Computed values

At the DFT-HSE06 level, an O vacancy with added NH near the interface of amorphous Al2O3 on ZnO(11-20) (at a depth of 0.5 Å in amorphous Al2O3 from interface 1) (remark: one site in one model; shallow levels aren't counted; its depth differs with its charge) shows a most stable defect charge state with the Fermi energy at the valence-band maximum of ZnO of 2 e and a charge state with the lowest formation energy for E_F at the CBM of ZnO of 0.00 e.